Calculated properties

At the r2SCAN level, Nb at the Σ7 (0001) twist GB in hcp Ru (Ru substitutional site, 3.2 Å off the boundary plane, 1 solute/1.33 nm²) (remark: this method missed its lab check) shows an impurity segregation energy with respect to the substitutional position in bulk Ru (negative = attractive) of 0.00 eV.

At the optB88-vdW//rev-vdW-DF2 level, the Si2H6* → 2 SiH3* reaction on the mixed nickel/silicon-terminated NiSi(111) carrying 2.6 PF3 nm⁻² (A = 1.16 nm²) (remark: not checked against measurements) shows a reaction energy E_rxn, non-interacting separate adsorbates of -1.49 eV.

According to r2SCAN, Pca2₁ HfO2 with 6.25% Lu on cation sites, compensated by vacancies on 1.56% of O sites (εxx = εyy = 0% referred to the polar phase's (111) plane, this phase's own lowest-energy orientation, one SQS realization, Hf30Lu2O63) (remark: not checked against measurements) has a total energy relative to the ferroelectric orthorhombic (Pca2_1) film of 0.0 meV per formula unit.

According to G0W0@ωB97X-D3(BJ)//ωB97X-D3(BJ), gaseous InCl2(NiPr2) (name: dichloro(diisopropylamido)indium) has a binding energy of occupied level 1 counted down from the HOMO, degenerate levels counted once of 8.5 eV.

According to PBEsol, interstitial F in a stack of monoclinic ZrO2(010) between TiN(001) electrodes with 5.5 extra O per nm² (within the electrode, d = 2.4 Å from interface 1, 9.2×10¹³ cm^-2) (remark: one site in one model; the defect moves or rebonds away from this site; not checked against measurements) has a defect formation energy, EF set by the metal electrode, μ from the total energy of the F2 molecule of -0.59 eV.

At the transition-state theory on r²SCAN+rVV10 level, the reaction N-H* + InEt3 → N-InEt2* + C2H6 (first ligand exchange) on β-Si3N4(0001) with respective NH2 and NH surface densities of 6.0 and 6.0 nm⁻² (simulation cell of area 1.50 nm²) (remark: this method missed its lab check on barriers) shows a log10 k for the surface reaction of the adsorbed reactant (k in s⁻¹, 100 °C) of -3.2, a log10 k for the surface reaction of the adsorbed reactant (k in s⁻¹, 200 °C) of 0.2, a log10 k for the surface reaction of the adsorbed reactant (k in s⁻¹, 300 °C) of 2.4 and a log10 k for the surface reaction of the adsorbed reactant (k in s⁻¹, 400 °C) of 4.0.

According to LAK + Landauer transport, the H-doped Σ3 (111)[1-10] coherent twin grain boundary of fcc Al (interstitial site, solute coverage 1.21 atoms/nm²) (remark: the same calculation in r2SCAN missed its lab check on pure metals' clean boundaries; the solute hardly binds there; the solute's site lies off the boundary plane; may not be converged; the boundary changed form in its last relaxation) has an increase in resistance-area product over the clean boundary of 0.039 fΩ m², a resistance–area product (RA) of 0.174 fΩ m², a mean electron reflection probability of 19.2 % and a Landauer conductance per unit cross-sectional area of 1.108 ×10¹⁵ S/m².

According to r²SCAN + one-dimensional multiphonon theory with HSE06 coupling, N at the O position (N_O) in cubic yttrium(III) oxide (Ia-3) (spin magnetic moments of 1 and 2 μB in charge states +4 and +3, respectively, metastable in charge state +3) (remark: it has rearranged away from the named sites; one charge is never the lowest (negative U); a lower electronic state was found; from an extrapolated curve; other routes probably dominate; such values missed their lab check badly, and real capture can be far faster) has a direct multiphonon electron capture cross-section at 300 K, charge state +4 of 8.1e-19 cm².

At the HSE06 on r²SCAN geometries level, an O atom (bonded to 1 Ga and 3 Zn at 1.92 to 2.06 Å) in a-GaZnO (Ga:Zn = 1:2) (undefected host, quenched structure no. 3) (remark: such values missed their lab check; a learned potential made the glass) shows a C_Q(¹⁷O) of -1.95 MHz.

At the HSE06 level, interstitial Ta (Ta_i) in wurtzite beryllium monoxide (P63mc) (each chemical potential set to the energy per atom of the pure element) (remark: a lower state may be missing; an unsure finite-size correction; a hybrid suits this metal reservoir poorly; not checked against measurements) shows a formation energy in the +5 charge state with the Fermi level at the valence band maximum of -5.88 eV.

At the r²SCAN+rVV10 level, the ligand transfer F* + SiI(CH3)3 → I* + SiF(CH3)3, which hands I to a top Li atom (originally bonded to 5 F) on (100)-oriented LiF surface (cell area 1.18 nm²) shows an iodine-lithium distance in the transition-state geometry, for the bond that forms of 2.78 angstrom, a silicon-fluorine distance in the transition-state geometry, for the bond that forms of 1.89 angstrom, a r(Si-I) at the TS, bond broken of 2.86 angstrom, a r(F-Li) at the TS, bond broken of 2.43 angstrom and a lower bound on the imaginary-mode wavenumber of the transition state of 91 cm⁻¹.

At the r²SCAN+rVV10 level, the band of the antisymmetric Si-O stretch of O bonded to Ga and Si (one mode per cell) at the reacting site after the step O-H* + O-Si(SiCl3)Cl2* → (O)2Si(SiCl3)Cl* + HCl (earlier: Si2Cl6 binds at O-H and loses Cl as HCl; SiCl3 = trichlorosilyl) on amorphous InGaZnO4 with 6.9 OH per nm² (1.2 nm² cell) (remark: one small patch, and a learned potential made the glass; the product may have lower forms) shows a mean bond distance of the stretching bonds of 1.607 angstrom and an interatomic force constant along the bond axis, from the Cartesian Hessian of 30.0 eV/Å².

According to PBEsol on HSE06 geometries, a Li–Mn defect pair (Li_Ga–Mn_Ga) in gallium mononitride (GaN) (charge 0, spin 1, about Cs symmetry, nucleus: Ga with 4 N at 1.92 to 2.00 Å, 3.18 Å from the atom with the most spin, mean of 2 alike) (remark: the isotropic part lacks core polarization) has an A_iso(⁶⁹Ga) of 33.5 MHz and a ⁶⁹Ga anisotropic hyperfine parameter b (A∥ = a + 2b) of 3.02 MHz.

According to r²SCAN-D4//ωB97X-D3(BJ), the gas-phase reaction Rh(OH)Cl2 + H2O → Rh(OH)2Cl + HCl (remark: the same calculation in ωB97M-V missed its lab check on transition metals' reaction enthalpies; a ground state's spin is unsure) has a H(products) − H(reactants) at 298 K of 43.5 kJ/mol.

At the ωB97M-V/SMD//B3LYP-D4 level, the BF2-OSi(OH)3 + H3PO4 + H3O⁺ reaction in water (B-O cleavage, borosilicate glass cluster model) (with 3 extra water molecules treated explicitly, 1 mol L⁻¹ preassembled etchant, via an associative pathway) (remark: this method missed its lab check) shows an activation free energy at 25 °C (largest rise from the reactants or any earlier minimum) of 51.5 kJ/mol and a log10(k_Eyring/s⁻¹) per bond at 25 °C with 1 mol/L pre-associated etchant of 3.8.

At the r2SCAN level, an O atom (bonded to 2 Ga and 2 Zn; 2.69 Å from the defect) at an O vacancy holding one H (charge +1; as H on metal; the missing O was bonded to 3 Ga; nearest metals Ga at 1.9 Å, Ga at 2.0 Å, Ga at 2.3 Å, Ga at 3.4 Å and Ga at 3.4 Å) in a-GaZnO (Ga:Zn = 5:1) (remark: such values missed their lab check; a learned potential made the glass) shows a C_Q(¹⁷O) of -2.39 MHz and an electric field gradient asymmetry parameter of 0.72.